crystal  case  theory  remark  ionisation energy (from the bulk band edge, polarization's positive face) [eV]  ionisation energy (from the bulk band edge, polarization's negative face) [eV]
vacuum-separated HfO$_2$ (101) slab containing 6 cation planes and constructed from the non-centrosymmetric orthorhombic structure (space group Pca2_1)  polar axis c, with 1 × (OH⁻ added on the positive face and H⁺ added on the negative face) per 36 Å² cell  HSE06 on r²SCAN+rVV10 geometries  this method missed its lab check; sensitive to the arrangement of H; the k-mesh can miss a band edge  7.09  6.91